Crystal & Symmetry & Case & Theory & Remark & net spin magnetization integrated over the cell [μ_B] & Maximum site-projected spin moment [μ_B] \\
\hline
CoC2N2S2 & C2/m & neutral S vacancy, 28-atom cell & rVV10 & - & 4 & 0.804 \\
AgSbO3 & Fd-3m & Mn substituting for Ag, 1 in 8 & LDA+U & doubtful: the moment doesn't fit the electron count, so bands are partly filled on this k-mesh & 5.049 & 4.780 \\